[TASK on r2SCAN geometries] 3C-SiC (F-43m) with Bi on 0.926% of the Si sites (4.5×10²⁰ cm⁻³), periodic array of neutral dopants, at the undoped r2SCAN lattice, no spin-orbit coupling (remark: the same calculation in HSE06 missed its lab check): optical effective mass of the undoped host in the rigid-band approximation at the same electron concentration = 0.308 m_e, bare plasma frequency ωp of the pristine host under rigid-band n-type doping to the same carrier density = 1.42 eV
[r2SCAN] 3C-SiC crystal (F-43m) with 1.8×10²¹ boron atoms per cubic centimeter incorporated on 3.7% of its silicon sites, periodic array of neutral dopants, at the undoped r2SCAN lattice, no spin-orbit coupling (remark: the same calculation in HSE06 missed its lab check): optical effective mass m*_opt (undoped host, rigid bands, same hole concentration) = 0.715 m_e, bare plasma frequency ωp of the pristine host under rigid-band p-type doping to the same carrier density = 1.86 eV